Compound  System  Method  Remark  Result
the reaction TaBr5* → TaBr4* + Br* on Si-terminated TaSi2(10-12) precovered with 6.5 Br per nm²  1.53 nm² cell  harmonic transition-state theory on RPBE//rev-vdW-DF2  only an estimate, as no saddle converged; may be too fast, as any rise to the separated fragments isn't counted; the reactant is unbound in this method, so this means little  200 °C forward rate constant, log10(k/s⁻¹) -4.2; 300 °C forward rate constant, log10(k/s⁻¹) -1.3; 400 °C forward rate constant, log10(k/s⁻¹) 0.8
the reaction cyclo[C(CH2O)CHCHCHCH]* + O* → cyclo[C(CHO)CHCHCHCH]* + OH* on Pt(111)  -  harmonic transition-state theory on optB88-vdW//rev-vdW-DF2  the same calculation in rev-vdW-DF2 missed its lab check on barriers  log₁₀(k1/s⁻¹), forward step, per site with θ = 1 for each adsorbed reactant, T = 200 °C 1.7; log₁₀(k1/s⁻¹), forward step, per site with θ = 1 for each adsorbed reactant, T = 300 °C 3.7; log₁₀(k1/s⁻¹), forward step, per site with θ = 1 for each adsorbed reactant, T = 400 °C 5.1; log₁₀(k_−1/s⁻¹), reverse step, per site with θ = 1 for each reacting adsorbate, T = 300 °C -0.7
the reaction CH2CHNH2* → CHCHNH2* + H* on Co/Si-terminated CoSi2(110)  -  harmonic transition-state theory on r2SCAN+rVV10//rev-vdW-DF2  the same calculation in rev-vdW-DF2 missed its lab check on barriers  200 °C forward rate constant, log10(k/s⁻¹) 4.6; 300 °C forward rate constant, log10(k/s⁻¹) 6.0; 400 °C forward rate constant, log10(k/s⁻¹) 7.1; log₁₀(k_−1/s⁻¹), reverse step, per site with θ = 1 for each reacting adsorbate, T = 300 °C 4.4; log₁₀ of the surface reaction probability per collision from the gas phase at 300 °C 0.0
the reaction Ni(tmeda)Cl2* → Ni(CH3N(CH2)CH2CH2N(CH3)CH3)Cl2* + H* on Ni/Si-terminated NiSi(111) precovered with 7.8 Ni per nm²  1.54 nm² cell, tmeda: tetramethylethylenediamine  harmonic transition-state theory on optB88-vdW//rev-vdW-DF2  the same calculation in rev-vdW-DF2 missed its lab check on clean surfaces' barriers; an adsorbed state may be short-lived; it may split as it lands; may be too fast, as any rise to the separated fragments isn't counted  200 °C forward rate constant, log10(k/s⁻¹) 2.0; 300 °C forward rate constant, log10(k/s⁻¹) 3.9; 400 °C forward rate constant, log10(k/s⁻¹) 5.2
the reaction SiH3CH3* → CH3* + SiH3* on Ru/Si-terminated CsCl-type RuSi(110) precovered with 3.1 PF3 per nm²  0.97 nm² cell  harmonic transition-state theory on optB88-vdW//rev-vdW-DF2  the same calculation in rev-vdW-DF2 missed its lab check on clean surfaces' barriers; it may split as it lands; the surface itself rearranges  200 °C forward rate constant, log10(k/s⁻¹) 0.4; 300 °C forward rate constant, log10(k/s⁻¹) 2.6; 400 °C forward rate constant, log10(k/s⁻¹) 4.1
N2O* dissociation into N2* + O* on the Ir(111) surface at an acac coverage of 3.1 nm⁻²  1.61 nm² cell, acac: acetylacetonate  harmonic transition-state theory on r2SCAN+rVV10//rev-vdW-DF2  the same calculation in rev-vdW-DF2 missed its lab check on clean surfaces' barriers; an adsorbed state may be short-lived; the layer has a lower arrangement that the search missed; the search may have missed a lower arrangement of the layer  200 °C forward rate constant, log10(k/s⁻¹) 12.8; 300 °C forward rate constant, log10(k/s⁻¹) 12.8; 400 °C forward rate constant, log10(k/s⁻¹) 12.9
fragmentation SiF3CH3(a) → CH3(a) + SiF3(a) on (210)-oriented HfSi with silicon termination (axis convention b < c < a)  -  harmonic transition-state theory on rev-vdW-DF2  this method missed its lab check on barriers  200 °C forward rate constant, log10(k/s⁻¹) 2.0; 300 °C forward rate constant, log10(k/s⁻¹) 3.6; 400 °C forward rate constant, log10(k/s⁻¹) 4.8; log₁₀(k_−1/s⁻¹), reverse step, per site with θ = 1 for each reacting adsorbate, T = 300 °C 5.6; log₁₀ of the surface reaction probability per collision from the gas phase at 300 °C -7.8
reaction Al(CH3CH(CH2)CH3)3* → Al(CH3CH(CH2)CH3)2* + CH3CH(CH2)CH3* on Al-terminated RuAl(100) precovered with 1.9 Me-amd per nm²  1.61 nm² cell, Me-amd: N,N'-dimethylacetamidinate  harmonic transition-state theory on RPBE//rev-vdW-DF2  the barrier may be far too high, as the path may not begin at the reactant's lowest pose; the saddle has no imaginary mode on a rigid slab; may be too fast, as any rise to the separated fragments isn't counted; the reactant is unbound in this method, so this means little  200 °C forward rate constant, log10(k/s⁻¹) 13.0; 300 °C forward rate constant, log10(k/s⁻¹) 13.1; 400 °C forward rate constant, log10(k/s⁻¹) 13.1
Ti(CH3)Cl* dissociation into TiCl* and CH3* on the Si/Ti-terminated Ti5Si3(0001) surface  -  harmonic transition-state theory on optB88-vdW//rev-vdW-DF2  the same calculation in rev-vdW-DF2 missed its lab check on barriers; the program warned about an electronic state  200 °C forward rate constant, log10(k/s⁻¹) 6.5; 300 °C forward rate constant, log10(k/s⁻¹) 7.5; 400 °C forward rate constant, log10(k/s⁻¹) 8.3; log₁₀(k_−1/s⁻¹), reverse step, per site with θ = 1 for each reacting adsorbate, T = 300 °C 3.6
reaction Rh(C2H4)2(acac)* → Rh(C2H4)(acac)* + C2H4* on Rh(111) precovered with 10.2 O per nm²  1.57 nm² cell, acac: acetylacetonate  harmonic transition-state theory on rev-vdW-DF2  this method missed its lab check on clean surfaces' barriers; includes a transfer of charge that depends on the cell, and is probably overstated; may be too fast, as any rise to the separated fragments isn't counted  200 °C forward rate constant, log10(k/s⁻¹) 5.4; 300 °C forward rate constant, log10(k/s⁻¹) 7.3; 400 °C forward rate constant, log10(k/s⁻¹) 8.6
elementary step MoF2(ads) + H(ads) → MoF(ads) + HF(ads) on the Si-terminated (110) surface of Mo5Si3  -  harmonic transition-state theory on r2SCAN+rVV10//rev-vdW-DF2  the same calculation in rev-vdW-DF2 missed its lab check on barriers; the saddle is only one stage's, and another may be higher; DFT didn't follow the whole path  log₁₀(k1/s⁻¹), forward step, per site with θ = 1 for each adsorbed reactant, T = 200 °C -0.2; log₁₀(k1/s⁻¹), forward step, per site with θ = 1 for each adsorbed reactant, T = 300 °C 2.2; log₁₀(k1/s⁻¹), forward step, per site with θ = 1 for each adsorbed reactant, T = 400 °C 3.9; log₁₀(k_−1/s⁻¹), reverse step, per site with θ = 1 for each reacting adsorbate, T = 300 °C 11.0
the reaction MoCp2Cl2* → Mo(cyclo[CCHCHCHCH])CpCl2* + H* on Mo(110) precovered with 14.3 Zn per nm²  1.75 nm² cell  harmonic transition-state theory on optB88-vdW//rev-vdW-DF2  the same calculation in rev-vdW-DF2 missed its lab check on clean surfaces' barriers; the barrier may be too high, as the path starts above the reactants' lowest state; may be too fast, as any rise to the separated fragments isn't counted  200 °C forward rate constant, log10(k/s⁻¹) 1.4; 300 °C forward rate constant, log10(k/s⁻¹) 3.3; 400 °C forward rate constant, log10(k/s⁻¹) 4.7; log₁₀ of the surface reaction probability per collision from the gas phase at 300 °C -2.2
SiBr3Cl* → SiBr3* + Cl* step on ZrSi2(021) with Si termination and axes c < a < b  -  harmonic transition-state theory on optB88-vdW//rev-vdW-DF2  the same calculation in rev-vdW-DF2 missed its lab check on barriers; DFT didn't follow the whole path  200 °C forward rate constant, log10(k/s⁻¹) 9.9; 300 °C forward rate constant, log10(k/s⁻¹) 10.3; 400 °C forward rate constant, log10(k/s⁻¹) 10.6; log₁₀(k_−1/s⁻¹), reverse step, per site with θ = 1 for each reacting adsorbate, T = 300 °C -4.3; log₁₀ of the surface reaction probability per collision from the gas phase at 300 °C -1.8
the reaction Hf(NH2)I4* → Hf(NH2)I3* + I* on Hf/N-terminated HfN(100)  -  harmonic transition-state theory on r2SCAN+rVV10//rev-vdW-DF2  the same calculation in rev-vdW-DF2 missed its lab check on barriers  200 °C forward rate constant, log10(k/s⁻¹) 9.8; 300 °C forward rate constant, log10(k/s⁻¹) 10.3; 400 °C forward rate constant, log10(k/s⁻¹) 10.6; log₁₀(k_−1/s⁻¹), reverse step, per site with θ = 1 for each reacting adsorbate, T = 300 °C 1.2
Al(CH3)2Cl* → Al(CH3)2* + Cl* over Al-terminated Al3Ti(110) in the presence of 3.6 CH3CH(CH3)O per nm²  1.4 nm² cell  harmonic transition-state theory on optB88-vdW//rev-vdW-DF2  the same calculation in rev-vdW-DF2 missed its lab check on clean surfaces' barriers; the layer rearranges into a higher form than its reference, and a lower one may exist; an adsorbed state may be short-lived; the saddle has no imaginary mode on a rigid slab; may be too fast, as any rise to the separated fragments isn't counted  200 °C forward rate constant, log10(k/s⁻¹) 6.4; 300 °C forward rate constant, log10(k/s⁻¹) 7.4; 400 °C forward rate constant, log10(k/s⁻¹) 8.1
reaction Ti(N(CH3)2)2Cl2* → Ti(N(CH3)2)Cl2* + N(CH3)2* on Al-terminated γ-TiAl(110) precovered with 17.5 Al per nm²  1.37 nm² cell  harmonic transition-state theory on r2SCAN+rVV10//rev-vdW-DF2  the same calculation in rev-vdW-DF2 missed its lab check on clean surfaces' barriers; the energy of spin polarization is rev-vdW-DF2's; the slab's lower magnetic state isn't used; may be too fast, as any rise to the separated fragments isn't counted  200 °C forward rate constant, log10(k/s⁻¹) 8.8; 300 °C forward rate constant, log10(k/s⁻¹) 9.7; 400 °C forward rate constant, log10(k/s⁻¹) 10.3; log₁₀ of the surface reaction probability per collision from the gas phase at 300 °C 0.0
AlH(CH3)2* → Al(CH3)2* + H* step on the (001) face of Al/Cu-terminated η2-CuAl, indexed with b < c < a  -  harmonic transition-state theory on optB88-vdW//rev-vdW-DF2  the same calculation in rev-vdW-DF2 missed its lab check on barriers  200 °C forward rate constant, log10(k/s⁻¹) 5.9; 300 °C forward rate constant, log10(k/s⁻¹) 7.2; 400 °C forward rate constant, log10(k/s⁻¹) 8.2; log₁₀(k_−1/s⁻¹), reverse step, per site with θ = 1 for each reacting adsorbate, T = 300 °C 8.5; log₁₀ of the surface reaction probability per collision from the gas phase at 300 °C 0.0
dissociation of adsorbed H2 into 2 adsorbed H atoms on Ru(0001) at a Cl precoverage of 6.9 nm⁻²  1.02 nm² cell  harmonic transition-state theory on r2SCAN+rVV10//rev-vdW-DF2  the same calculation in rev-vdW-DF2 missed its lab check on clean surfaces' barriers  200 °C forward rate constant, log10(k/s⁻¹) 11.2; 300 °C forward rate constant, log10(k/s⁻¹) 10.9; 400 °C forward rate constant, log10(k/s⁻¹) 10.7; log₁₀(k_−1/s⁻¹), reverse step, per site with θ = 1 for each reacting adsorbate, T = 300 °C 8.3
CH3CH(CH3)NH2_ads → CH3CH(CH3)NH_ads + H_ads on aluminum-terminated NiAl(100)  -  harmonic transition-state theory on RPBE//rev-vdW-DF2  -  200 °C forward rate constant, log10(k/s⁻¹) 5.6; 300 °C forward rate constant, log10(k/s⁻¹) 6.9; 400 °C forward rate constant, log10(k/s⁻¹) 7.9; log₁₀(k_−1/s⁻¹), reverse step, per site with θ = 1 for each reacting adsorbate, T = 300 °C -1.2; log₁₀ of the surface reaction probability per collision from the gas phase at 300 °C -3.5
the reaction OH* → H* + O* on Si-terminated Mo3Si(110) precovered with 17.7 O per nm²  1.35 nm² cell  harmonic transition-state theory on rev-vdW-DF2  this method missed its lab check on clean surfaces' barriers; the surface itself rearranges; the layer rearranges into a lower form than its reference; the layer has a lower arrangement that the search missed; the barrier may be too high, as the path starts above the reactants' lowest state; counts from the reactant's rearranged layer; the top may be too high, as its layer is in a higher form than the reactant's; may include a further rebuilding of the surface; may be too fast, as any rise to the separated fragments isn't counted  200 °C forward rate constant, log10(k/s⁻¹) -15.9; 300 °C forward rate constant, log10(k/s⁻¹) -11.0; 400 °C forward rate constant, log10(k/s⁻¹) -7.5
surface reaction CH4_ads → CH3_ads + H_ads on tetragonal MoSi2(110) terminated by both Mo and Si atoms  -  harmonic transition-state theory on RPBE//rev-vdW-DF2  the reactant is unbound in this method, so this means little  200 °C forward rate constant, log10(k/s⁻¹) 1.8; 300 °C forward rate constant, log10(k/s⁻¹) 3.5; 400 °C forward rate constant, log10(k/s⁻¹) 4.7
reaction Al(dmap)(CH3)* → Al(CH3)* + dmap* on Al/Cu-terminated θ-CuAl2(101)  dmap: 1-dimethylamino-2-propoxide  harmonic transition-state theory on optB88-vdW//rev-vdW-DF2  the same calculation in rev-vdW-DF2 missed its lab check on barriers  200 °C forward rate constant, log10(k/s⁻¹) -1.1; 300 °C forward rate constant, log10(k/s⁻¹) 1.5; 400 °C forward rate constant, log10(k/s⁻¹) 3.3; log₁₀(k_−1/s⁻¹), reverse step, per site with θ = 1 for each reacting adsorbate, T = 300 °C 5.1
reaction Zr(MeCp)(CH3)* → Zr(MeCp)* + CH3* on Al-terminated D023-ZrAl3(110)  -  harmonic transition-state theory on r2SCAN+rVV10//rev-vdW-DF2  the same calculation in rev-vdW-DF2 missed its lab check on barriers  200 °C forward rate constant, log10(k/s⁻¹) 7.1; 300 °C forward rate constant, log10(k/s⁻¹) 8.3; 400 °C forward rate constant, log10(k/s⁻¹) 9.1; log₁₀(k_−1/s⁻¹), reverse step, per site with θ = 1 for each reacting adsorbate, T = 300 °C 6.9
reaction AlH(CH3)2* → AlH(CH3)* + CH3* on Al/Ir-terminated IrAl(110) precovered with 2.9 CH2CHCH2 per nm²  1.02 nm² cell  harmonic transition-state theory on rev-vdW-DF2  this method missed its lab check on clean surfaces' barriers; the barrier may be far too high, as the path may not begin at the reactant's lowest pose  200 °C forward rate constant, log10(k/s⁻¹) 0.2; 300 °C forward rate constant, log10(k/s⁻¹) 2.4; 400 °C forward rate constant, log10(k/s⁻¹) 3.9; log10(sr) at 300 °C, with sr the reactive sticking coefficient without blocking by the layer 0.0